| crystal | theory | remark | TS Pt···C distance (bond cleavage) [Å] | absolute value of the transition-state imaginary frequency, frozen slab [1/cm] | net adsorbate charge at the transition state from Bader analysis [e] | ZPE correction to the forward barrier [eV] |
|---|---|---|---|---|---|---|
| reaction Pt(MeCp)* → Pt* + (MeCp)* on Si-terminated PtSi(011) (axes b < a < c) | rev-vdW-DF2 | the saddle is mainly another motion than the bond's breaking | 2.57 | 88 | -1.10 | -0.04 |